revTPSS gives a sheet of InGaSe2 (remark: doubtful) an EA of 4.3 eV. DFT (r2SCAN) gives a 2D slab of MoTe2 (molybdenum ditelluride) an EA of 3.9 eV. DFT-PBE gives a 2D slab of In4 S1 Se2 Te3 (remark: doubtful) an EA of 4.2 eV. DFT-PBEsol gives a 2D slab of Bi2 Sc2 Se1 Te5 (remark: doubtful) an EA of 3.6 eV.